Computed values

Task: estimate the transition-state theory on rev-vdW-DF2//r²SCAN+rVV10 result for the reaction H* + H* → H2(g) (recombinative desorption) at neighbouring atoms of two dimers in one row (Ge-H and Ge-H) on H-covered Si(001)-2×1 (2.36 nm² cell) (remark: r2SCAN+rVV10 missed its lab check on barriers).
Answer: log10 k (k in s⁻¹) at 400 °C 4.1, log10 k (k in s⁻¹) at 600 °C 6.5, log10 k (k in s⁻¹) at 800 °C 7.9 and log10 k (k in s⁻¹) at 1000 °C 8.9

Q: What does one-shot HSE06 on r²SCAN+rVV10 orbitals and geometries give for a freestanding (111)-oriented HfO2 thin film 5 cation layers thick, cut from the ferroelectric orthorhombic Pca2_1 phase (polar axis c, 1×2 cell, with 3 × (OH⁻ added on the positive face and H⁺ added on the negative face) per 90 Å² cell) (remark: not checked against measurements; sensitive to the arrangement of H; the k-mesh can miss a band edge)?
A: The ionisation potential at the positive polar surface is 7.10 eV, the ionization potential of the negatively polarized surface is 6.25 eV, the electron affinity χ of the positively poled surface is 1.76 eV, the P− surface electron affinity is 0.92 eV and the calculated bandgap energy (counting any surface states) is 5.34 eV.

Q: What does harmonic transition-state theory on optB88-vdW//rev-vdW-DF2 give for the reaction Ru(acac)2(CO)2* → Ru(CH3C(O)CHC(CH2)O)(acac)(CO)2* + H* on Ru(0001) precovered with 12.6 Si per nm² (1.59 nm² cell, acac: acetylacetonate) (remark: the same calculation in rev-vdW-DF2 missed its lab check on clean surfaces' barriers; the surface itself rearranges; an adsorbed state may be short-lived; the layer has a lower arrangement that the search missed; the barrier may be far too high, as the path may not begin at the reactant's lowest pose; the layer rearranges into a lower form than its reference; the search may have missed a lower arrangement of the layer; only an estimate, as no saddle converged; may be too fast, as any rise to the separated fragments isn't counted)?
A: The log10 k_f(200 °C) in s⁻¹ is 4.7, the log10 k_f(300 °C) in s⁻¹ is 5.7 and the log10 k_f(400 °C) in s⁻¹ is 6.3.

Q: What does rev-vdW-DF2 give for the reaction Rh(CH2CHCH2)3* → Rh(CH2CHCH2)2* + CH2CHCH2* on Rh(111) (remark: this method puts whole depositions too far uphill)?
A: The energy of reaction with all species adsorbed separately is -2.51 eV.

Task: estimate the harmonic transition-state theory on rev-vdW-DF2 result for the reaction SiHI2* → SiHI* + I* on Mo/Si-terminated tetragonal MoSi2(110) (remark: this method missed its lab check on barriers).
Answer: log10 k_f(200 °C) in s⁻¹ 10.5, log10 k_f(300 °C) in s⁻¹ 11.0, log10 k_f(400 °C) in s⁻¹ 11.2 and log10 of the reverse rate coefficient in s⁻¹ per surface site at 300 °C, for unit coverages of the reacting species 11.8

Q: What does ωB97M-V//ωB97X-D3(BJ) give for gaseous InCl2(NHtBu) (name: (tert-butylamido)dichloroindium)?
A: The ΔE for anion relaxation from the neutral equilibrium structure is -1.40 eV.

Q: What does HSE06 + transition-state theory with a kT/h prefactor give for a Si dangling bond back-bonded to three C atoms near the interface of SiO2 on the polar (0001) and (000-1) faces of 4H-SiC (0.8 Å into the 4H-SiC from interface 1, the Si face, (0001), of 4H-SiC against SiO2, total charge -1, reaction: Si-H → H in one of that atom's back bonds) (remark: one path at one site in one model; the bonds that change differ from those named; this method missed its lab check)?
A: The zero-point-corrected log10 of the reverse reaction rate in s⁻¹ at 125 °C is 9.1 and the zero-point-corrected log10 of the reverse reaction rate in s⁻¹ at 400 °C is 10.9.

Q: What does r²SCAN+rVV10 give for the reaction BH3(g) → BH2* + H* (dissociative adsorption; BH2 goes to the Si rest atom and H to the Si adatom) at an adatom and the nearest rest atom (bare Si and bare Si) on clean adatom-covered Si(111)-(2×2) surface (1.54 nm² cell) (remark: not checked against measurements)?
A: The precursor-state adsorption energy before reaction (negative = bound) is -1.61 eV and the reaction energy relative to the separated reactants is -1.71 eV.

Task: estimate the r²SCAN+rVV10 result for the reaction O-H* + SiMe2(nOct)(NMe2) → O-SiMe2(nOct)* + HNMe2 (SiMe2(nOct)(NMe2) = (dimethylamino)dimethyl(octyl)silane) on methylated amorphous SiO2 (a model of SiOCH), with 2.8 Si-CH3 and 1.4 OH per nm² (2.90 nm² cell) (remark: not checked against measurements; one patch of a glass that a learned potential made; the slab may have a lower form).
Answer: reaction energy with the products still adsorbed, referenced to the separated reactants -1.56 eV, overall energy change of reaction from isolated reactants to isolated products -1.20 eV and product desorption energy 0.36 eV

Q: What does ωB97M-V//ωB97X-D3(BJ) give for the gas-phase dissociation HfEt(NMe2)⁻ → Hf(NMe2) + C2H5⁻ (remark: not checked against measurements; more diffuse functions might bind the anion more)?
A: The dissociation energy at 0 K is 3.13 eV.

Task: estimate the transition-state theory with Eckart tunneling on PBE0-D3(BJ)//ωB97X-D3(BJ) result for the gas-phase ligand exchange Pt(MeCp)(CH3)3 + AlCl3 → Pt(MeCp)(CH3)2Cl + Al(CH3)Cl2 (remark: not checked against measurements).
Answer: log10 rate constant (cm3 molecule-1 s-1, 100 °C, high-P limit) -23.8, log10 rate constant (cm3 molecule-1 s-1, 200 °C, high-P limit) -22.2, log10 rate constant (cm3 molecule-1 s-1, 300 °C, high-P limit) -21.1 and log10 rate constant (cm3 molecule-1 s-1, 400 °C, high-P limit) -20.2

Q: What does r²SCAN-D4//ωB97X-D3(BJ) give for the reactant complex of the gas-phase ligand exchange IrCp(CO)2 + AlH3 → IrH(CO)2 + AlH2Cp (singlet) (remark: not checked against measurements)?
A: The H − H(separated reactants) at 298 K is -80.3 kJ/mol.

Q: What does optB88-vdW//rev-vdW-DF2 give for the reaction cyclo[C(CH)CHCHCHCH]* + O* → cyclo[C(C)CHCHCHCH]* + OH* on Ir(111) (remark: the same calculation in rev-vdW-DF2 missed its lab check)?
A: The activation energy E_a (reference: reactants adsorbed separately) is 1.39 eV.

Task: estimate the r²SCAN + Boltzmann transport with a constant mean free path result for La7Ni3 [P63mc] (r2SCAN structure) (remark: this method missed its lab check; the bands' parts of the mean Hall coefficient nearly cancel, so unequal scattering could change even its sign).
Answer: low-field ordinary Hall constant at 295 K for a field applied along the a direction (positive if hole-like) 2.01 ×10⁻¹⁰ m³/C, weak-field ordinary Hall constant at 295 K for a c-axis field (positive if hole-like) -13.4 ×10⁻¹⁰ m³/C and directionally averaged low-field Hall coefficient R_0 at T = 295 K -3.12 ×10⁻¹⁰ m³/C

Task: estimate the r²SCAN-D4//ωB97X-D3(BJ) result for the gas-phase dissociative ionization e⁻ + InH2(OH2) → InH2 + H2O⁺ + 2 e⁻ (remark: not checked against measurements).
Answer: thermodynamic threshold energy at 0 K 12.74 eV

Task: estimate the r2SCAN result for iron substituting for hafnium (Fe_Hf) in hafnium orthosilicate (HfSiO4) [I41/amd] (remark: this charge state isn't settled).
Answer: nearest-neighbour Fe–O distance, charge state -2 2.12 Å and off-center distance of the Fe dopant, charge state -2 0.16 Å

Q: What does LAK + Boltzmann transport with a constant mean free path give for YPd2Ga [Pnma] (r2SCAN structure, axes c < b < a) (remark: the same calculation in r2SCAN missed its lab check)?
A: The 295 K Hall concentration (unsigned, from the mean Hall coefficient) is 2.11 ×10²² cm⁻³ and the Hall mobility per nm of mean free path at 295 K is 1.78 cm² V⁻¹ s⁻¹.

Task: estimate the optB88-vdW//r²SCAN+rVV10 result for the reaction MoOCl4 → MoOCl3* + Cl* at a full inhibitor layer of butanethiol (bound by BuSH → C4H9S* + ½ H2; 5.9 per nm²), less one molecule per cell, on clean Mo(110) (1.54 nm² cell) (remark: not checked against measurements; an unconfirmed saddle; its electronic state is in doubt; the inhibitors move aside, over an unknown barrier).
Answer: ΔE‡ (from the adsorbed state) -0.02 eV

Q: What does r2SCAN give for interstitial In in organosilicate glass (SiCOH) with a CH3/Si ratio of 2/3 (charge +1, mean over cells) (remark: the glass is a bond-switching model)?
A: The Bader charge of In in the initial state of the migration is 0.91 e, the total spin moment at the initial state (IS) of the hop is 0 μB, the nearest-neighbour distance of In in the initial state of migration is 2.67 Å and the network deformation energy of the glass in the initial configuration of the diffusion hop is 0.30 eV.

Task: estimate the r2SCAN result for substitutional Sn (Si site) at the (110) twin boundary of NiSi in the MnP structure (1.47 solute atoms per nm²) (remark: not checked against measurements).
Answer: energy of segregation from the same kind of site in bulk NiSi to the most stable site (negative if bound) -0.12 eV

Q: What does TASK on r²SCAN geometries give for In2O3:W (Ia-3, 6.25% of In sites, [W] = 1.9×10²¹ cm⁻³) (periodic array of neutral dopants, site beside 6 O, at the undoped r2SCAN lattice, site symmetry 2, no spin-orbit coupling) (remark: not checked against measurements; another form is close in energy, and other methods may prefer it)?
A: The net magnetisation per impurity atom is 2.07 μB, the atom-resolved magnetic moment M(W) is 1.66 μB and the magnetic moment on the ligands of W is -0.10 μB.

Q: What does r2SCAN give for a-In-Ga-Zn-O (In:Ga:Zn = 3:1:1) containing an O_i defect (at a site where it rests at charge 0 as a peroxide ion, with O bonded to Ga at 2.08 Å, In at 2.11 Å, and O bonded to In at 2.18 Å, In at 2.24 Å, In at 2.43 Å, Fermi level at the conduction band minimum, against ½O2) (remark: a learned potential made the glass; not checked against measurements, and a related check on crystals missed; one site in one model)?
A: The defect formation energy, q = 0 is 0.85 eV and the defect formation energy, q = -2 is -0.65 eV.

Q: What does PBEsol + Boltzmann transport with electron-phonon scattering give for YCu [Pm-3m] (remark: the same calculation in r2SCAN missed its lab check on Hall coefficients for a constant mean free path)?
A: The ordinary low-field Hall coefficient R_H at 295 K (negative for electrons) is 1.84 ×10⁻¹⁰ m³/C and the phonon-limited Hall mobility μ_H at 295 K is 11 cm² V⁻¹ s⁻¹.

Q: What does r²SCAN+rVV10 give for a freestanding (011)-oriented Hf0.5Zr0.5O2 thin film 8 cation layers thick, cut from the ferroelectric orthorhombic Pca2_1 phase (polar axis c, Hf and Zr in alternate planes, at -3% biaxial strain, with 1 × (OH⁻ added on the positive face and H⁺ added on the negative face) per 35 Å² cell) (remark: not checked against measurements)?
A: The normalised mid-film polar displacement δ/δ_bulk along the bulk displacement direction is 95 %, the magnitude of the lateral cation–anion polar displacement at the film's mid-thickness is 0.172 Å and the surface-normal component of the polar displacement at mid-thickness (cations vs. anions, toward the positive face) is 0.236 Å.